Calculated properties

Task: estimate the DFT-PBE result for RhCo2Ni (space group P3m1).
Answer: net magnetic moment μ 1.20 μB per atom

Task: estimate the hybrid DFT (HSE06) result for Cr2Se3 (space group R-3) (+0.75% uniaxial strain along [0001]).
Answer: net magnetic moment μ 0.00 μB per atom

Q: What does DFT-PBE give for Cd3MnO4 (space group Pm-3m) (ε_[001] = -4.5%, uniaxial)?
A: The net magnetic moment μ is 0.00 μB per atom.

Task: estimate the revTPSS result for B2 BeCo.
Answer: net magnetic moment μ 0.18 μB per atom

Task: estimate the WC result for TiNbN2 (space group P-6m2).
Answer: net magnetic moment μ 0.00 μB per atom

Task: estimate the DFT-PBEsol result for MnCrP8 (space group C2).
Answer: net magnetic moment μ 0.13 μB per atom

Task: estimate the DFT (LDA) result for CoRuGeSi (space group P21) (fixed CoNiGeSi cell).
Answer: net magnetic moment μ 0.00 μB per atom

Task: estimate the DFT (r2SCAN) result for CuCrV3O10 (space group C2/m).
Answer: net magnetic moment μ 0.13 μB per atom

Task: estimate the SCAN result for VC (space group Fm-3m) (fixed TaC cell).
Answer: net magnetic moment μ 0.22 μB per atom

Task: estimate the hybrid DFT (HSE06) result for HfVO4 (space group I41md).
Answer: net magnetic moment μ 0.17 μB per atom

Task: estimate the RPBE result for Mn6AgZnN2 (space group P4/mmm) (+2% uniaxial strain along [110]).
Answer: net magnetic moment μ 1.11 μB per atom

Q: What does DFT-PBE give for Nb2ZrMoO8 (space group Pmm2)?
A: The net magnetic moment μ is 0.15 μB per atom.

Task: estimate the DFT-PBE result for VNbO4 (space group Cmmm) (+1.5% (001) biaxial strain).
Answer: net magnetic moment μ 0.29 μB per atom

Task: estimate the DFT-PBEsol result for Ti2CuNiAl8 (space group P4/mmm).
Answer: net magnetic moment μ 0.06 μB per atom

Q: What does rVV10 give for Fe2PdPt3Ni2 (space group Pmmm)?
A: The net magnetic moment μ is 1.14 μB per atom.

Q: What does PBE+U give for EuRu8Zn3 (space group I41/amd)?
A: The net magnetic moment μ is 0.55 μB per atom.